Simulation summary

InGaZnO₄ (amorphous, low density, 5.53 g/cm³), O atom (bonded to 3 Ga; 3.58 Å from the defect) at interstitial H (charge -1; as H on metal; nearest metals Zn at 1.6 Å, Zn at 1.7 Å, In at 3.2 Å, In at 3.4 Å and Zn at 3.4 Å) | HSE06 on r2SCAN geometries (remark: such values missed their lab check; a learned potential made the glass; usually not the lowest form at this charge) | ¹⁷O quadrupole coupling C_Q (eQV_zz/h): 5.82 MHz